Q: What does r²SCAN+rVV10 give for NaInSeS (space group I212121)?
A: The formation enthalpy is -1.0 eV/atom.

Q: What does r2SCAN give for intermetallic Rb4Au7Sn2 (space group R-3m)?
A: The formation enthalpy is -0.4 eV/atom.

Q: What does r2SCAN give for intermetallic IrCu2Zn5 (space group I4/mmm)?
A: The formation enthalpy is -0.2 eV/atom.

Task: estimate the r²SCAN+U result for Ti2VO5(OH) (space group P21/c).
Answer: formation enthalpy -2.8 eV/atom